Computed values

Formula; Symmetry; System; Theory; Remark; Density of states N(E) averaged over approximately EF ± 0.2 eV [states/eV per atom]
TiVSi4 (titanium vanadium silicide); Amm2; (010) slab, 6.9 Å film; revPBE; -; 0.537
(0001) hcp iron surface; -; 3.8 Å film; DFT (PBEsol); doubtful; 1.931
(001) fcc ruthenium surface; -; 9.5 Å film; DFT (LDA); -; 1.534
FeB-type LaSi; Pnma; -; DFT (PBEsol); -; 0.897
(100) B11 AgTi surface; -; 8.7 Å film; DFT (PBE); -; 0.907
rock-salt ScN; Fm-3m; (110) surface, 7.9 Å film; RPBE; -; 0.115
IrO2 (iridium oxide); Pa-3; (110) slab, 3.4 Å film; DFT (PBEsol); -; 0.340
Hf-Bi-Zn compound HfBiZn; P4/mmm; (110) slab, 4.6 Å film; DFT (r2SCAN); doubtful: the cells may differ in a second way, such as a distortion that only some of them made, so their differences needn't come from the stated change; 0.277